Simulation summary

Formula  Symmetry  Theory  Remark  Lowest zone-centre optic mode frequency (negative when imaginary) [cm-1]
VWN2  Imm2  PBEsol  -  246.5
Sb4SeTe5  P2/m  PET-OMat-S+D3(BJ) (machine-learned potential)  -  44.48
SnGeSeTe  R3m, #160  PET-MAD-S 1.6 (machine-learned potential)  doubtful: it relaxed to a cell whose proportions differ from the given one's by over 8%  50.15
VFeB<sub>2</sub>  Amm2, #38  SevenNet-0 (machine-learned potential)  doubtful: it relaxed to a cell whose proportions differ from the given one's by over 8%  153.1
WGeSi  Cmmm, #65  PET-MAD-S 1.6 (machine-learned potential)  -  142.8
hexagonal graphite (C)  -  r²SCAN+rVV10  -  48.26
ordered CoSi<sub>0.25</sub>Ge<sub>0.75</sub>  Cm, #8  SevenNet-l3i5 (machine-learned potential)  -  105.0
ordered HfSi<sub>0.5</sub>Sn<sub>0.5</sub>  P2<sub>1</sub>/m, #11  PBEsol  -  83.40